Calculated properties

thermal (non-plasma) ALD of TiSi₂ on the Si/Ti-terminated C54-TiSi₂(131) surface (lattice axes a < b < c), Ti(CH₃)Cl₃ first, then SiH₄, doses: 10 Pa for 2 s then 100 Pa for 10 s, with 5 s purges / a mean-field microkinetic model on rev-vdW-DF2 (worse than guessing on published processes) (remark: this model missed its lab check; growth from the precursor alone may be false; the model has no sink for the precursor's carbon, so any that stays limits growth; saturation is unsure, as dense layers rebuild the surface; no growth of TiSi2, with solid C favoured; that may be false, as this functional puts deposition too far uphill) / net Si growth per cycle (100 °C): 0.00 atoms/nm² / net Ti growth per cycle (100 °C): 0.00 atoms/nm² / net Si growth per cycle (200 °C): 0.00 atoms/nm² / net Ti growth per cycle (200 °C): 0.00 atoms/nm² / net Si growth per cycle (300 °C): 0.00 atoms/nm² / net Ti growth per cycle (300 °C): 0.00 atoms/nm²
TiSi by thermal ALD from Ti(N(CH₃)₂)4 (first pulse) and SiH₃N(CH₃)₂ (second pulse) on the Si-terminated TiSi(210) surface (axes b < c < a), doses: 10 Pa for 2 s then 100 Pa for 10 s, with 5 s purges / a mean-field microkinetic model on r2SCAN+rVV10//rev-vdW-DF2 (worse than guessing on published processes) (remark: this model missed its lab check; growth from the precursor alone may be false; the model has no sink for the precursor's carbon, so any that stays limits growth; saturation is unsure, as dense layers rebuild the surface; no growth of TiSi, with solid C favoured; that may be false, as this functional puts deposition too far uphill; the precursor alone deposits more if its residues can form a compound; not yet steady) / net Si growth per cycle (300 °C): 0.059 atoms/nm² / net Ti growth per cycle (300 °C): 0.030 atoms/nm² / net Si growth per cycle (400 °C): 0.032 atoms/nm² / net Ti growth per cycle (400 °C): 0.016 atoms/nm²
thermal atomic layer deposition of TaSi₂ from Ta(CH₃)₃Cl₂ followed by SiH₄ on the Si-terminated TaSi₂(10-12) surface, doses: 10 Pa for 2 s then 100 Pa for 10 s, with 5 s purges / a mean-field microkinetic model on optB88-vdW//rev-vdW-DF2 (worse than guessing on published processes) (remark: this model missed its lab check; the model has no sink for the precursor's carbon, so any that stays limits growth; saturation is unsure, as dense layers rebuild the surface; no growth of TaSi2, with solid SiC favoured; that may be false, as this functional puts deposition too far uphill) / net Si growth per cycle (200 °C): 0.0057 atoms/nm²